{"formula": "CH2C(C)CHC adsorbed on the Ru(0001) surface", "xc": "rev-vdW-DF2", "shortest bond from adsorbate C to surface Ru [Å]": 1.99, "longest C-C bond length within the adsorbate [Å]": 1.48, "C-H bond length within the adsorbate [Å]": 1.09}